First-principles data

Formula & Case & Functional & Remark & Result \\
\hline
SiO$_{2}$ (amorphous, OH coverage 4.1 nm⁻²) & reaction O-H* + SiH2Me2 → O-SiHMe2* + H2 (first ligand exchange), 1.45 nm² cell & RPBE//r2SCAN+rVV10 & not checked against measurements; one patch of a glass that a learned potential made & adsorption energy before reaction (negative if bound) 0.15 eV; reaction energy (from the separated reactants to the separated products) -0.61 eV; reaction energy (from the separated reactants to the separated products, at the best site found) -0.78 eV; reaction energy (from the separated reactants to the adsorbed products, before desorption) -0.60 eV; desorption energy of the gaseous product -0.02 eV \\
In-Ga-Zn oxide (amorphous, 1:3:6 metal atomic ratio) & Zn atom (with a share of the trapped electrons; neighbours O at 1.97, 2.00 and 2.01 Å; nearest metal Zn at 2.60 Å; 3.12 Å from the defect) at an O vacancy holding one H (charge -1; as H on metal; the missing O was bonded to 1 Ga and 3 Zn; nearest metals Ga at 1.7 Å, Zn at 2.0 Å, Zn at 2.7 Å, Zn at 3.1 Å and Zn at 3.2 Å) & r²SCAN & such values missed their lab check; a learned potential made the glass; it may ionize in a larger cell; metals trap two of the electrons, and in HSE06 such forms are almost never as stable as charge +1 & quadrupole coupling C_Q of ⁶⁷Zn -8.0 MHz; field-gradient asymmetry η 0.46 \\
gaseous TeCl(NHMe) & name: chloro(methylamido)tellurium & r2SCAN-D4//ωB97X-D3(BJ) & not checked against measurements & vertical ionization energy 8.23 eV; adiabatic ionization energy 7.93 eV; vertical electron affinity 0.24 eV; adiabatic electron affinity 1.58 eV; anion vertical detachment energy 2.75 eV \\
a-Al$_{2}$O$_{3}$ with an OH site density of 7.2 sites/nm² & MoOCl4 adsorbed on a full inhibitor layer of butylphosphonic acid (bound by BuPO3H2 + OH* → PC4H10O3* + H2O; 5.4 per nm²), 1.11 nm² cell, gas at 10 Pa & transition-state theory on rev-vdW-DF2//r2SCAN+rVV10 & not checked against measurements; one patch of a glass that a learned potential made; the reference layer relaxed to a lower form; the slab has a lower form; with estimated vibrations & log10 of the equilibrium fractional coverage by the intact molecule, ignoring reactions (400 °C) -10.3 \\
Mo(CH$_{2}$CHCH$_{2}$)$_{2}$* + H* → Mo(CH$_{2}$CHCH$_{2}$)* + CH$_{3}$CHCH$_{2}$* on Mo(110) & - & RPBE//rev-vdW-DF2 & this method puts whole depositions too far uphill & reaction energy (each species adsorbed separately) 0.65 eV \\
CCH$_{2}$OH on the (0001) surface of cobalt & - & rev-vdW-DF2 & - & shortest bond from adsorbate C to surface Co 1.86 Å; C-C bond length within the adsorbate 1.50 Å; longest C-H bond length within the adsorbate 1.11 Å; C-O bond length within the adsorbate 1.43 Å; O-H bond length within the adsorbate 0.98 Å \\
O at an interstitial site in amorphous In-Ga-Zn oxide (In:Ga:Zn = 2:1:1 at. ratio) & at a site where it rests at charge 0 as a peroxide ion, with O bonded to In at 2.12 Å, In at 2.22 Å, and O bonded to Zn at 2.01 Å, In at 2.16 Å & r²SCAN & a learned potential made the glass; not checked against measurements, and a related check on crystals missed; a single hole may be bound too weakly; one site in one model & effective correlation energy U -0.73 eV \\
decomposition of surface-bound CH$_{2}$C(O)O to surface-bound CHC(O)O and hydrogen adatom on Ir(111) & - & RPBE//rev-vdW-DF2 & not checked against measurements & reaction energy (each species adsorbed separately) -0.07 eV \\